First-principles data

* platinum silicide Pt3Si in #129, (001) slab: DFT (r2SCAN) (remark: on the second side of (001), O next to Si, H to Pt) adsorption energy ΔE_ads of H2O dissociated into neighboring fragments, calculated with r2SCAN -1.93 eV
* Ir6ZnGa5 intermetallic in #71, (100) slab: DFT (r2SCAN) (remark: on (100), nearest to Ga and Ir) adsorption energy ΔE_ads of H2O dissociated into neighboring fragments, calculated with r2SCAN -0.80 eV
* chromium oxide Cr3O5 in #63, (1-10) slab: DFT (r2SCAN) (remark: on (1−10), O next to Cr, H to O) adsorption energy ΔE_ads of H2O dissociated into neighboring fragments, calculated with r2SCAN -0.97 eV
* indium gallium bismuth oxide In36GaBi35O in #8, (001) slab: DFT (r2SCAN) (remark: on the first side of (001), O next to Ga, H to O) adsorption energy ΔE_ads of H2O dissociated into neighboring fragments, calculated with r2SCAN -0.80 eV